SrRuRhSi2 in I-4m2, (100) surface, 6.2 Å film by LDA (remark: doubtful: it includes the strain energy of another functional's geometry) => E_surf 2.05 J m⁻²
Pb2Cd2SnSe5(010) surface in R-3m, 8.4 Å thick by PET-OMAD-S (machine-learned potential) => E_surf 0.31 J m⁻²
Ir3Co(11-20) surface in R-3m, 8.0 Å thick by r2SCAN (remark: doubtful) => E_surf 2.94 J m⁻²
InAu3Sn(100) surface in Pmmn, 11.1 Å thick by PET-OMat-S (machine-learned potential) => E_surf 0.50 J m⁻²
CaTiIr2Ge(100) surface in I-4m2, 6.0 Å thick by r2SCAN => E_surf 1.45 J m⁻²
MnB in Cmcm, (001) surface, 13.2 Å film by PET-OMat-S (machine-learned potential) => E_surf 3.13 J m⁻²
Sc5CoNi4(110) surface in P4/mmm, 6.6 Å thick by PBEsol => E_surf 1.58 J m⁻²
Rh2Zn(001) surface in I4/mmm, 16.4 Å thick by r2SCAN => E_surf 2.76 J m⁻²